Calculated properties

| Formula | Symmetry | System | Theory | Volume [Å³ per atom] |
|---|---|---|---|---|
| TaWNb₂C₄ | Cm, No. 8 | - | HISS+SOC | 11.0 |
| BeZnSeTe | R3m | - | HSE | 22.7 |
| Cd₂InTlF₄Cl₂ | I4mm, No. 107 | at 2 GPa | PET-OMat-S (machine-learned potential) | 21.2 |
| NbZrGe2As2 | P4mm | - | OFR2 | 17.6 |
| TiNb₅ | C2/m, No. 12 | - | GGA-PBEsol | 17.3 |
| Au₉Pt₂Ni | C2/m, No. 12 | +1.5% biaxial strain in the (001) plane | PET-OMat-S (machine-learned potential) | 17.1 |
| CuLiSc₂O₄ | R3̄m, No. 166 | 2 + 2 superlattice | rigid-ion Morse (force field) | 12.8 |
| Ag₂Pt₃PdS₆ | C2/m, No. 12 | - | GGA-PBEsol | 17.9 |
| VW₂S₅Te | Cm, No. 8 | - | r2SCAN+D3(BJ) | 19.3 |
| SbSeS | Cm, No. 8 | - | rev-vdW-DF2 | 27.4 |
| LaLuAg2Cu2Zn6 | Imm2 | +0.8% biaxial strain in the (010) plane | SevenNet-l3i5 (machine-learned potential) | 18.0 |
| Mg5OTe4 | I-4m2 | - | GGA-PBEsol | 26.8 |
| Pt₂IrSc₃ | C2/m, No. 12 | - | GGA-PBEsol | 17.0 |
| K2AgF5 | P4/mmm | - | GGA-PBEsol | 18.1 |
| FeSi-type AlPt | - | +3.6% uniaxial strain along [111] | HSE | 14.7 |
| Cd4SbAsI2 | I-4 | - | r2SCAN+SOC | 36.0 |